Calculated properties

Formula & System & Theory & Remark & ¹⁷O QCC (C_Q) [MHz] & Quadrupolar asymmetry parameter η$_{Q}$ \\
\hline
InGaZnO$_{4}$ in the amorphous state & O atom (bonded to 1 In, 1 Ga and 1 Zn at 1.89 to 2.07 Å), defect-free, melt-quenched sample 6 & r2SCAN meta-GGA & such values missed their lab check; a learned potential made the glass & 4.94 & 0.55 \\